r2SCAN meta-GGA predicts that the (001) facet of KBr3 (P-1) (21.0-Å-thick slab) (remark: doubtful: it includes the strain energy of another functional's geometry) has a specific surface energy of 0.10 J/m².
HSE06 hybrid DFT gives Co substituting for Ir in Sc6IrTe2 (P31m) (1 in 6) an electronic DOS in a window of about ±0.4 eV centered on the Fermi energy of 0.750 states/eV per atom.
DFT (PBEsol) predicts that LaPdAs (P63/mmc) has an electronic DOS in a window of about ±0.2 eV centered on the Fermi energy of 0.464 states/eV per atom.
PET-OMat-S (machine-learned potential) predicts that V_{As}^{0} (site 4 of 7) in InGa5AlAs7 (R3m) (pure-element reservoirs, 42-atom supercell) (remark: doubtful: the cells may differ in a second way, such as a distortion that only some of them made, so their differences needn't come from the stated change) has an E_f of 2.76 eV.
HISS gives HoVO4 (I41/amd) a max. atomic spin moment ms of 3.951 Bohr magnetons.
HSE06 hybrid DFT predicts that the (11-20) facet of Lu2Te3 (R-3) (3.7-Å-thick slab) has a calculated band gap Eg of 1.75 eV.
HSEsol predicts that PdNiCu2 (R-3m) has an electronic DOS in a window of about ±0.2 eV centered on the Fermi energy of 0.271 states/eV per atom, a spin polarization ratio near the Fermi energy of -8.08 % and a max. atomic spin moment ms of 1.121 Bohr magnetons.
r2SCAN+D3(BJ) gives Pt8Te3Se5 (Cm) a mass per unit volume of 11.69 g/cc, a mean distance to the closest neighbouring atom of 2.472 angstrom, a cell parameter a of 13.24 angstrom, a unit-cell parameter b of 7.641 angstrom, a c-axis lattice parameter of 7.915 angstrom and a β (conventional cell) of 123.9 deg.
EAM (force field) predicts that Fe4Pt4Ni (I4/mmm) (remark: without LO-TO splitting) has a highest optical phonon frequency at Γ of 271 cm^-1.
MACE-MPA-0 (machine-learned potential) predicts that Np2TaRh9 (P-3m1) has an E_form of -0.45 eV atom⁻¹.
r2SCAN meta-GGA predicts that La2YNi2B2N3 (I4/mmm) has an electronic DOS in a window of about ±0.2 eV centered on the Fermi energy of 0.447 states/eV per atom.
r2SCAN+rVV10 gives RhNi2Te6 (P-31m) (remark: doubtful: it includes the strain energy of another functional's geometry) an E_form of -0.32 eV atom⁻¹.
r2SCAN+rVV10 gives SnSi3 (P1) (remark: doubtful: it includes the strain energy of another functional's geometry) an E_form of 0.26 eV atom⁻¹.
DFT (PBEsol) predicts that Cr_{Co} in CoPtF6 (P-31c) (doped with 25% chromium) has a net μ_spin per cell of 11 Bohr magnetons and a max. atomic spin moment ms of 2.543 Bohr magnetons.
SCAN+rVV10 gives IrAu2Zn5 (Fmmm) a calculated band gap Eg of 0.00 eV.
vdW-DF3-opt1 gives Nb substituting for Sn in α-Sn (Fd-3m) (6.25% Nb) an electronic DOS in a window of about ±0.4 eV centered on the Fermi energy of 0.439 states/eV per atom.